DFT results

Q: What does r2SCAN-D4//ωB97X-D3(BJ) give for gaseous LaMe (name: methyllanthanum) (remark: not checked against measurements)?
A: The adiabatic ionisation energy is 5.40 eV, the vertical electron affinity is 0.56 eV, the adiabatic EA is 0.63 eV and the vertical detachment energy of the anion is 0.62 eV.

Task: estimate the CCSD(T)//ωB97X-D3(BJ) result for gaseous ZrCl2 (name: zirconium dichloride) (remark: not checked against measurements).
Answer: adiabatic ionisation energy 7.26 eV, vertical electron affinity 1.46 eV, adiabatic EA 1.58 eV and vertical detachment energy of the anion 1.62 eV

Task: estimate the B2GP-PLYP-D3(BJ)//ωB97X-D3(BJ) result for gaseous CHI3 (name: triiodomethane) (remark: not checked against measurements).
Answer: adiabatic IE with rearrangement upon ionization 8.98 eV, vertical electron affinity 0.94 eV, adiabatic EA 1.50 eV and vertical detachment energy of the anion 2.38 eV

Q: What does ωB97M-V//ωB97X-D3(BJ) give for gaseous CH3CHC(O)CH3 (remark: not checked against measurements)?
A: The adiabatic IE with rearrangement upon ionization is 6.91 eV.